1. Al (space group Fm-3m): LDA N(EF) 0.407 states/eV per atom, mean Fermi velocity ⟨vF⟩ 14.39 10⁵ m/s, GH 30.23 GPa, modulus of elasticity (Hill average) 81.04 GPa, C11 119.8 GPa, C12 66.99 GPa [lab value: shear modulus 25 GPa (fcc, 298 K), Young's modulus 68.9 GPa (wire), C11 106.75 GPa (single crystal, 298 K), C12 61.3 GPa (cubic, single crystal, 298 K)]
2. tetragonal In2Ir3LiMg2 (space group #115): optB88-vdW N(EF) 0.264 states/eV per atom